Computed values

crystal & symmetry & method & volume [Å3/atom] \\
\hline
BeCd2Zn5Se8 & R3m & hybrid DFT (HSE06) & 23.8 \\